Computed values

HSE06 hybrid DFT predicts that a nanosheet of NbMo4SSe9 has a density of states within about 0.4 eV of the Fermi level of 0.294 states/eV per atom. rev-vdW-DF2 predicts that Zr6RuTe2 in P31m has a density of states within about 0.4 eV of the Fermi level of 0.824 states/eV per atom. DFT (PBEsol) predicts that aluminum on the germanium site (AlGe) (site 1 of 6) in ordered Sn0.125Ge0.75Si0.125 in R3m (1 in every 24 substituted) has a density of states within about 0.4 eV of the Fermi level of 0.127 states/eV per atom. DFT (PBEsol) gives a neutral Pd vacancy (site 5 of 7) in Pd14CuBi in Amm2 (32-atom cell) a density of states within about 0.4 eV of the Fermi level of 1.322 states/eV per atom.